Computed values

LDA predicts that a neutral S vacancy (next to 6 Sr) in RaSr2S3 (P-3m1) (24-atom cell, from the pure elements) has a formation energy of 4.95 eV.
mBEEF gives a neutral arsenic vacancy (V_{As}) (site 3 of 3) in In5Ga2P4As3 (Cm) (42-atom cell, from the pure elements) (remark: doubtful: it includes the strain energy of another functional's geometry) a formation energy of 2.52 eV.